CaIrNi in C2/m, No. 12, neutral nickel monovacancy (V_Ni), 36-atom cell
functional: PBEsol+DMFT
largest lasting moment of a d shell in the paramagnet: 0.163 μB
largest instantaneous moment of a d shell: 1.002 μB

MgZrTiO5 in C2/m, No. 12
functional: HSE
calculated band gap: 4.7 eV

Cu2Ti3O8 in C2/m, No. 12
functional: WC
remark: not the ground state; doubtful
largest spin moment on one atom: 0.021 μB

ScGeSe in P4/nmm, No. 129, (1 0 0) facet, 7.3 Å film
functional: N12
remark: doubtful: it includes the strain energy of another functional's geometry
surface energy: 0.9 J/m²